DFT results

Q: What does r2SCAN meta-GGA give for intermetallic Ti9NbZn2 (P4/mmm, no. 123)?
A: The formation energy is -0.04 eV per atom.

Q: What does r2SCAN meta-GGA give for calcium lanthanum rhodium germanide (CaLaRh4Ge4) (P4/mmm, no. 123)?
A: The volume is 18.3 Å³ per atom.

Q: What does r²SCAN+rVV10 give for cesium tin telluride (Cs2SnTe4) (Pnma, no. 62)?
A: The energy above hull is 0.0 meV/atom, the cohesive energy is 2.93 eV/atom, the density is 5.11 g/cm³ and the formation energy with spin-orbit coupling is -0.776 eV/atom.
When Cs2SnTe4 (orthorhombic) is measured, the density is 5.04 g/cm³ (single crystal, calculated from lattice parameters, X-ray).

Task: estimate the r2SCAN meta-GGA result for barium zinc aluminum silicide (Ba2ZnAl4Si3) (P-4m2, no. 115).
Answer: volume 21.8 Å³ per atom

Task: estimate the r2SCAN meta-GGA result for YMg4Ag (Pmma).
Answer: field gradient Vzz (Y) 4.38 ×10²¹ V/m², field gradient's asymmetry (Y) 0.38, field gradient Vzz (Ag) -0.81 ×10²¹ V/m² and field gradient's asymmetry (Ag) 0.68

Task: estimate the r2SCAN meta-GGA result for TbMg2 (P63/mmc).
Answer: plasma frequency 3.11 eV, rms Fermi velocity 3.19 ×10⁵ m/s, resistivity times mean free path 17.3 ×10⁻¹⁶ Ω m², lowest plasma frequency 2.86 eV, highest plasma frequency 3.23 eV and resistivity times mean free path along best axis 16.2 ×10⁻¹⁶ Ω m²

Q: What does HSE06 hybrid DFT give for magnesium mercury oxide (MgHgO2) (R-3m, no. 166)?
A: The theoretical least direct gap is 3.68 eV, the theoretical band gap with spin-orbit coupling is 3.10 eV and the theoretical least direct gap with spin-orbit coupling is 3.61 eV.

Q: What does HSE06 hybrid DFT give for nickel indium antimonide (Ni6InSb) (Pmm2, no. 25)?
A: The theoretical band gap is 0.00 eV.

Q: What does r²SCAN+rVV10 give for ZnCN3H6I3 (P1, no. 1)?
A: The elastic constant (C45) is -0.1 GPa, the elastic constant (C46) is -0.3 GPa and the elastic constant (C56) is -0.6 GPa.

Q: What does r2SCAN meta-GGA give for CoRuRh2Ir4 (P2/m)?
A: The states at the Fermi level per eV per atom of its element (Co 3d) is 1.05, the states at the Fermi level per eV per atom of its element (Ru 4d) is 1.10, the states at the Fermi level per eV per atom of its element (Rh 4d) is 1.06 and the states at the Fermi level per eV per atom of its element (Ir 5d) is 0.86.

Q: What does r2SCAN meta-GGA give for zirconium tin sulfide (Zr3SnS) (Pnma, no. 62)?
A: The volume is 20.8 Å³ per atom.

Task: estimate the r²SCAN + spin-orbit coupling result for BiSbBr6 (C2, no. 5).
Answer: r2SCAN gap with the coupling 1.98 eV

Task: estimate the r²SCAN+rVV10 result for copper indium aluminum selenide (CuIn4AlSe8) (P-42m, no. 111).
Answer: electrons per atom (filled shells, Cu 3d) 9.8, band centre from the valence band top (filled shells, Cu 3d) -1.20 eV, electrons per atom (filled shells, In 5s) 1.0, band centre from the valence band top (filled shells, In 5s) -6.39 eV, electrons per atom (filled shells, In 5p) 1.6 and electrons per atom (filled shells, Al 3p) 1.7

Q: What does r2SCAN meta-GGA give for sodium magnesium sulfide (Na2MgS2) (Ibam, no. 72)?
A: The energy above hull is 27 meV/atom, the cohesive energy is 3.37 eV/atom and the density is 1.99 g/cm³.

Task: estimate the r2SCAN meta-GGA result for the 119Sn nuclear gamma resonance (NGR) spectrum of Sc4SnC2Te (P-6m2, no. 187).
Answer: isomer shift against CaSnO3 or SnO2 (Sn) 2.22 mm/s, quadrupole splitting (Sn) 3.07 mm/s, field gradient Vzz (Sn) -37.0 ×10²¹ V/m² and field gradient's asymmetry (Sn) 0.00

Task: estimate the r2SCAN meta-GGA result for lanthanum scandium nickel silicide (LaScNi2Si2) (P-3m1, no. 164).
Answer: interband ε2 (3 eV) 13 and interband ε2 (5 eV) 8.4